r2SCAN meta-GGA run on In7P2As3Sb2 [No. 8] finished: volume = 29.5 Å³/atom
HSE06 hybrid DFT run on BiSc5Se4 [No. 71], (001) in-plane biaxial strain of +1%, no out-of-plane cell relaxation finished: calculated band gap = 0.00 eV
r2SCAN+rVV10 run on Mn6SiGeC2 [No. 121], (001) in-plane biaxial strain of +3%, no out-of-plane cell relaxation finished: density of states within about 0.2 eV of the Fermi level = 0.442 states/eV per atom, spin polarisation near the Fermi level = -4.47 %, largest spin moment on one atom = 3.225 μB, energy relative to the unstrained cell = 26.48 meV/atom, mean in-plane stress, positive in tension = 11.13 GPa
r2SCAN meta-GGA run on IrPd2NiSi4 [Pm] finished: density = 8.553 g/cm³, mean distance to the nearest neighbour = 2.366 Å, lattice constant a = 8.106 Å, lattice constant b = 3.407 Å, lattice constant c = 8.137 Å, β of the conventional cell = 95.41 °
DFT (PBEsol) run on SnCuNi3Ca2Si [No. 156], using the Ca2Ni3CuSiGe cell parameters finished: bulk modulus = 87 GPa
LAK run on AlGaIn2P4 [No. 160], ε_biax = -1.6% in the (0001) plane finished: mean electron mass = 0.18 m_e
HSE06 hybrid DFT run on RuLu2LiO6 [No. 12], using the LiLa2RuO6 cell parameters finished: net moment = 0.30 μB/atom
r2SCAN meta-GGA run on Co3Ni2Cu2 [R3m], at 3 GPa finished: change in volume = -1.478 %
r2SCAN meta-GGA run on NaLi2CrO4 [I-42m], at 7.5 GPa finished: volume = 9.9 Å³/atom
HSE06+D3 run on urea (CH4N2O) finished: mean electron mass = 0.78 m_e
PET-MAD-S 1.6 (machine-learned potential) run on Ag2HgSiS2Te2 [C2] finished: shear modulus (Hill average) = 12.93 GPa, Young's modulus (Hill average) = 35.11 GPa, Poisson's ratio (Hill average) = 0.358, longitudinal speed of sound in a polycrystal = 3.120 km/s, transverse speed of sound in a polycrystal = 1.468 km/s, elastic Debye temperature = 165.1 K
DFT (PBEsol) run on InAgSTe [No. 160] (remark: doubtful) finished: mean Fermi velocity = 2.889 10⁵ m/s